According to optB88-vdW, 3R-MoSSe [R3m] has an electron effective mass of 0.71 m_0.
According to SCAN, In₃GaTeSeS₂ [P3m1] ((1,1) superlattice) has an electron effective mass of 0.15 m_0.
According to mBJ, MgZnS₂ [P3m1] has an electron effective mass of 0.30 m_0.
At the LDA level, CdHgZn2S2Se2 [P3m1] (3 + 3 superlattice) shows an electron effective mass of 0.06 m_0.
According to PBEsol, Cd₂SSe [P3m1] has an electron effective mass of 0.08 m_0.
According to GLLB-SC, AlGaP₂ [P4̄m2] ((3,3) superlattice) has an electron effective mass of 0.37 m_0.
According to PBE, Zn2Cd2S2TeSe [Fmm2] (1 + 1 superlattice) has an electron effective mass of 0.09 m_0.
At the rev-vdW-DF2 level, SnPtS₄ [C2/m] shows an electron effective mass of 0.42 m_0.